{"compound": "KReF6", "space_group": "Fm-3m", "method": "LDA", "net magnetization [Bohr magnetons per atom]": 0.25}
{"compound": "BaCuCrTe3", "space_group": "P21/m", "system": "(010) surface, 4.2 Å film", "method": "PBEsol", "net magnetization [Bohr magnetons per atom]": 0.50}
{"compound": "GePtU", "space_group": "Imm2", "system": "(100) surface, d_slab = 4.3 Å", "method": "PBEsol", "net magnetization [Bohr magnetons per atom]": 0.75}
{"compound": "Al₂Co₃Cu", "space_group": "P3m1", "system": "(112̄0) surface, d_slab = 3.9 Å", "method": "PBEsol", "net magnetization [Bohr magnetons per atom]": 0.67}